With ωB97M-V//r2SCAN+rVV10, we obtain for the reaction In* + 3 F* + 2 NMe3(g) → In vacancy + InF3(NMe3)2(g) at a top In atom (originally bonded to 3 O and 3 F) on fluorinated bixbyite In2O3(111), F areal density 3.4 × 10¹⁴ cm⁻² (in-plane supercell area: 1.78 nm2) (remark: not checked against measurements) an overall reaction energy per removed atom of 3.55 eV.
Calculations on a B dopant on an As site in cubic gallium aluminum arsenide (Ga7AlAs8) [#216] (ordered-alloy host, Wyckoff position 16e, coordinated by 4 Ga atoms (mean bond length 2.46 Å), growth limit most favourable to the defect, Δμ(B) = -0.09 eV, Δμ(As) = -0.9 eV vs. the elemental phases) with r2SCAN with HSE06 band edges (remark: not checked against measurements) yield a charge-state 0 formation energy (EF at the VB maximum) of 2.56 eV, a charge-state -2 formation energy (EF at the VB maximum) of 3.03 eV and a defect formation energy E^f for a mid-gap Fermi level of 1.55 eV.